Simulation summary

When Li₂Mo₂O₅(SeO₃)₂ (space group #31) is calculated with optB86b-vdW, the lattice parameter a is 8.291 Å, the b-axis lattice constant is 16.682 Å and the length of lattice vector c is 19.241 Å. When Ni₂TaAl (space group #225) is calculated with PBE+D3, the E_form is -0.48 eV per atom. When Ba₂BiInS₅ (space group #36) (geometry from r2SCAN plus rVV10 nonlocal correlation) is calculated with r2SCANh, the calculated minimum vertical gap between the valence and conduction bands is 2.81 eV. We ran revPBE on orthorhombic LaScO3 (space group Pnma) and found that its E_form is -3.35 eV per atom.